First-principles data

Formula & Space group & Case & Method & Cell volume per atom [A^3/atom] \\
\hline
trigonal In$_{2}$AlP$_{2}$As & P3m1 & - & MACE-MPA-0+D3(BJ) (machine-learned potential) & 24.6 \\
hexagonal InAlTe$_{3}$ & P6$_{3}$/mmc & 4 GPa & PET-OMat-S (machine-learned potential) & 29.9 \\